Cu3Cs2SbF11 in Cm was studied in a learned potential, on a structure that the potential relaxed and DFT didn't, where its mean atomic volume of the structure optimised with a machine-learned potential and not with DFT equals 16.42 Å^3/atom, its MLFF formation energy E_form of the MLFF-optimised structure without DFT re-optimisation equals -2.298 eV per atom and its energy relative to competing phases from a machine-learning potential, on a geometry optimized with the potential but not with DFT equals 22 meV/atom.